{"compound": "CoHf₆Ru₅", "space_group": "Immm", "method": "DFT (r2SCAN)", "formation energy from the elements [eV atom⁻¹]": -0.77}
{"compound": "AlMnRu₂", "space_group": "P4/mmm", "method": "DFT (r2SCAN)", "nearest-neighbour Ru–Mn distance [Å]": 2.57, "nearest-neighbour Ru–Al distance [Å]": 2.59}
{"compound": "Ga₈Mg₃Pd₃", "space_group": "Immm", "method": "DFT (r2SCAN)", "Pd 4d electron count per atom (filled states)": 9.4, "occupied Pd 4d band centre relative to EF [eV]": -3.71, "Ga 4s electron count per atom (filled states)": 1.1, "occupied Ga 4s band centre relative to EF [eV]": -6.76, "Ga 4p electron count per atom (filled states)": 2.4, "occupied Ga 4p band centre relative to EF [eV]": -3.65}
{"compound": "Cl₆FeSrTl₂", "space_group": "P2₁/c", "method": "r²SCAN+U+rVV10", "occupied Cl 3p band center relative to the valence band maximum [eV]": -2.42}